Computed values

We ran DFT-LDA on wurtzite GaN with 8.33% Ca and 8.33% Sn on the cation sublattice (unstressed, disorder represented by a single Ga40Ca4Sn4N48 quasirandom cell) (remark: the same calculation in HSE06 missed its lab check) and found that its calculated energy gap (counting any defect levels) is 1.3 eV. We ran RPBE//rev-vdW-DF2 on NH2 adsorbed on Ir(111) precovered with 5.8 NH per nm² (1.03 nm² cell) (remark: the same calculation in rev-vdW-DF2 missed its lab check on clean surfaces) and found that its formation energy (reference species: NH3(g), H2(g)) is 0.76 eV and its E_ads − E_ads(clean surface), positive if weaker is 0.68 eV.